PET-OMat-S (machine-learned potential) gives NaInSTe (I2₁2₁2₁) (remark: doubtful: it relaxed to a cell whose proportions differ from the given one's by over 8%) a volume of 32.7 Å³ per atom.